Simulation summary

Calculations on Ni(iPr-amd) adsorbed on Ni/Si-terminated NiSi(010) (axes b < a < c) (iPr-amd: N,N'-diisopropylacetamidinate) with optB88-vdW//rev-vdW-DF2 (remark: the same calculation in rev-vdW-DF2 missed its lab check) yield a formation energy relative to Ni(s), CH4(g), NH3(g) and H2(g) of 4.03 eV.